DFT results

We ran r2SCAN on SrCaAl2Si2N6 (P1) and found that its mean net atomic charge of Sr from Bader analysis is 1.49 e, its mean net atomic charge of Ca from Bader analysis is 1.51 e, its mean net atomic charge of Al from Bader analysis is 2.49 e, its mean net atomic charge of Si from Bader analysis is 3.16 e and its mean net atomic charge of N from Bader analysis is -2.38 e.

We ran r2SCAN on Nb2PaKO8 (P-3m1, no. 164) and found that its mean atoms-in-molecules (AIM) basin volume for K is 20.6 Å3, its mean atoms-in-molecules (AIM) basin volume for Pa is 16.0 Å3, its mean atoms-in-molecules (AIM) basin volume for Nb is 12.2 Å3 and its mean atoms-in-molecules (AIM) basin volume for O is 20.0 Å3.

We ran r2SCAN on Ga2Ni6Y3 (Im-3m, no. 229) and found that its principal component of the electric field gradient at the gallium site is 4.73 ×10²¹ V/m², its EFG asymmetry (Ga) is 0.00, its absolute value of the nuclear quadrupole coupling constant of gallium is 19.6 MHz and its maximum gallium nuclear quadrupole resonance (NQR) frequency is 9.78 MHz.

We ran r²SCAN+U+rVV10 on CrRb2Cl3F (Immm, no. 71) and found that its F 2p PDOS per atom integrated over occupied states is 5.7 and its VBM-referenced center of mass of the occupied F 2p partial DOS is -6.16 eV.

We ran r²SCAN+rVV10 on C18H14FNO4 (P2_1, no. 4) and found that its E_above_hull is 258 meV/atom, its cohesive energy of the solid is 5.21 eV atom⁻¹ and its density ρ is 1.57 g cm⁻³.

When HgClO4H (Pbcm, no. 57) is calculated with r²SCAN with spin–orbit coupling, the spin-orbit-induced spin splitting in the valence band is 0.00 meV, the linear spin-splitting coefficient for holes is 0.00 eV Å, the spin splitting Δ_CB is 0.00 meV and the spin-splitting strength α in the conduction band is 0.00 eV Å.

When ZrPu3Rb4Se8 (R-3m, no. 166) is calculated with r²SCAN+rVV10, the net spin moment is 1.00 Bohr magnetons per atom.

When Zn3Pd6Mn (P2_1/m, no. 11) is calculated with r2SCAN, the atomic volume is 14.3 Å³ per atom.

We ran r²SCAN+rVV10 on Bi2Cu2ScO4Te2 (I4/mmm) and found that its real dielectric function ε_1(633 nm) is 8.3 and its absorptive part ε_2 of the complex permittivity for 633 nm light is 1.7.

When Ga2Co15Ce2 (R-3m, no. 166) is calculated with r2SCAN, the NN Co–Co separation is 2.38 Å, the first-neighbor distance r(Co–Ga) is 2.53 Å and the first-neighbor distance r(Ce–Co) is 2.86 Å.

We ran r2SCAN on PtHoGe (Pnma, no. 62) and found that its incompressibility is 136 GPa.

We ran r2SCAN on Al3TlS5 (C2/m, no. 12) and found that its calculated smallest valence-to-conduction band separation at the same k-point is 2.80 eV and its calculated E_gap with SO coupling is 2.07 eV.

When Fe5Ba2Ge4 (P-1, no. 2) is calculated with r2SCAN, the Ba 5p PDOS per atom integrated over occupied states is 6.0, the mean energy of the filled barium 5p states measured from the Fermi level is -13.70 eV, the Fe 3d PDOS per atom integrated over occupied states is 6.7, the mean energy of the filled iron 3d states measured from the Fermi level is -2.73 eV, the Ge 4s PDOS per atom integrated over occupied states is 1.6 and the mean energy of the filled germanium 4s states measured from the Fermi level is -8.55 eV.

When PaHo2K2S6 (C2/m, no. 12) is calculated with HSE06 (remark: 4f levels left out), the calculated smallest valence-to-conduction band separation at the same k-point is 1.97 eV.

We ran r2SCAN on W4TaHf (F-43m, no. 216) and found that its mean net atomic charge of Hf from Bader analysis is 1.60 e, its mean net atomic charge of Ta from Bader analysis is 0.96 e and its mean net atomic charge of W from Bader analysis is -0.64 e.

We ran r2SCAN on Sn2P5O15 (Pc, no. 7) and found that its C11 is 61.2 GPa, its C12 is 23.0 GPa, its C13 is 27.8 GPa, its C22 is 80.6 GPa, its C23 is 38.6 GPa and its C33 is 80.0 GPa.